Ge<sub>5</sub>C<sub>3</sub> (Cm, No. 8) ((001) biaxial strain, ε = +1%) was studied in optB88-vdW, where its calculated bandgap energy equals 0.0 eV. Within SevenNet-0 (machine-learned potential), Pt<sub>6</sub>SrB<sub>2</sub> (P6/mmm, No. 191) is found to have a compression modulus of 152 GPa. Ge<sub>3</sub>STe<sub>5</sub> (P3m1, No. 156) was studied in r²SCAN+rVV10 (remark: doubtful), where its near-Fermi-level density of states (DOS, window half-width ≈ 0.2 eV) equals 0.446 states/eV per atom. Within DFT (LDA), AlTi<sub>2</sub>NbB (P4/mmm, No. 123) is found to have a near-Fermi-level density of states (DOS, window half-width ≈ 0.2 eV) of 0.615 states/eV per atom. HgTe (P63/mmc) (on the lattice of PbTe) was studied in DFT (PBEsol), where its near-Fermi-level density of states (DOS, window half-width ≈ 0.2 eV) equals 0.607 states/eV per atom and its ⟨v<sub>F</sub>⟩ equals 4.930 10⁵ m/s. Within DFT (r2SCAN), Pd<sub>2</sub>CsH (Fd-3m, No. 227) is found to have a unit-cell parameter a of 8.452 Å, a theoretical density of 7.629 g cm⁻³ and an average nearest-neighbor distance ⟨d<sub>NN</sub>⟩ of 2.248 Å. Within TASK, Cd3HgS2Se2 (R3m) is found to have a directionally averaged hole effective mass (harmonic mean) of 0.316 m₀. Within HISS, ZrScSi<sub>2</sub>As<sub>2</sub> (P4mm, No. 99) is found to have a V/N of 18 Å³ per atom. Cu<sub>5</sub>Ag<sub>2</sub> (I4/mmm, No. 139) was studied in DFT (r2SCAN), where its compression modulus equals 137 GPa. Within rVV10, In<sub>2</sub>SSe<sub>2</sub> (R-3m, No. 166) is found to have a Voigt–Reuss–Hill shear modulus of 17.74 GPa, a Young's modulus E in the Hill approximation of 46.26 GPa, an elastic stiffness coefficient c<sub>11</sub> of 87.90 GPa, an elastic stiffness coefficient c<sub>12</sub> of 39.64 GPa, an elastic stiffness coefficient c<sub>13</sub> of 21.23 GPa and an elastic stiffness coefficient c<sub>33</sub> of 43.63 GPa. Within hybrid DFT (HSE06), Cd<sub>2</sub>CaCs<sub>2</sub>S<sub>4</sub> (C2/m, No. 12) (-2.4% strain applied along the [100] axis) is found to have a calculated direct band gap of 2.988 eV. Within TPSS, MgSO4 (I41/amd) is found to have a calculated bandgap energy of 6.2 eV.